We ran r²SCAN+rVV10 on a Br atom (bonded to Ta of the surface; one of 2 alike) of reacted Br2 (split into 2 × Br (on Ta)) on distorted, bare (100) slab of cubic TaN (coverage 0.65 per nm²) (remark: the thin slab distorts; the surface is metastable, as it has a lower form; other products may be lower) and found that its bond length Br-Ta (to the surface) is 2.55 Å and its height above the adsorbate-free surface's top heavy atom is 2.0 Å.